Simulation summary

compound	symmetry	case	functional	remark	result
Tl₂PbS₂	P3̄m1, No. 164	-	r2SCAN+rVV10	-	formation energy -0.51 eV/atom
(110)-oriented LiSr₄Si₄N₈F surface	P4nc, No. 104	top layer half a layer of N, then Si, from the bulk band edges	r2SCAN	-	ionization potential 4.14 eV
Hf₅N₂	C2/c, No. 15	neutral nitrogen vacancy, N-rich	r2SCAN	-	unrelaxed formation energy 4.09 eV
(101)-oriented neodymium(III) telluride surface	Pnma, No. 62	top layer Te, then Te and Te, from the bulk band edges	HSE06	4f levels left out	ionization potential 5.54 eV
AgGa₀.₇₃₃Rh₀.₂₆₇O₂	R3̄m, No. 166	chemically disordered alloy	HSE06	-	theoretical band gap 2.00 eV
hexagonal molybdenum ditelluride	-	tantalum replacing molybdenum, in the growth environment that most promotes this defect	r2SCAN+rVV10 with HSE06 band edges	-	formation energy with Fermi level at valence band top (charge 0) 0.40 eV; formation energy with Fermi level at valence band top (charge -1) 0.48 eV
CdZn₃Se₄	P4̄m2, No. 115	hydrogen in an interstitial position	r2SCAN+rVV10 with HSE06 band edges	-	transition level above valence band (+1/-1) 1.51 eV; transition level below conduction band (+1/-1) 0.59 eV
Th3P4-type zirconium(IV) nitride	-	sulfur replacing nitrogen, atomic chemical potentials pinned by the products of host decomposition	r2SCAN with HSE06 band edges	-	formation energy with Fermi level at valence band top (charge +1) 2.40 eV; formation energy with Fermi level at valence band top (charge 0) 3.96 eV
Ba₂SrO₃	Immm, No. 71	lithium replacing strontium, in the growth environment that most promotes this defect	r2SCAN with HSE06 band edges	-	formation energy with Fermi level at valence band top (charge +1) 1.45 eV; formation energy with Fermi level at valence band top (charge 0) 1.72 eV; formation energy with Fermi level at valence band top (charge -1) 2.24 eV
W2MoSe6	P-6m2	interstitial H	r2SCAN+rVV10 with HSE06 band edges	-	unpaired electrons (charge +1) 0.00; unpaired electrons (charge 0) 1; unpaired electrons (charge -1) 0.00
(100)-oriented SrFe₃(P₂O₇)₂ surface	P2₁/c, No. 14	top layer O (out of PO), then half a layer of Sr, P (out of PO) and O	r2SCAN+U	-	moment within spheres of topmost atoms (Fe) 3.37 μB
(101̄0)-oriented SrLaGa₄ surface	P6/mmm, No. 191	top layer 2 Ga, then 2 Ga	r2SCAN	-	work function 4.15 eV